Computed values

When GeSeS in No. 24 is calculated with PBE (remark: doubtful: it includes the strain energy of another functional's geometry), the energy of mixing from GeSe2 and GeS2 in the I-42d structure is 3.175 meV/atom.